Within DD-RSH-CAM, an oxygen monovacancy (V(O)) in K2NiF4-type calcium orthosilicate (#139) (Wyckoff position 4c at (0, 0.5, 0)) (remark: further charges may be stable) is found to have an ε(2+/+) − Ev of 4.57 eV, an Ec − ε(2+/+) of 3.35 eV, an ε(+/0) − Ev of 4.90 eV and an Ec − ε(+/0) of 3.03 eV.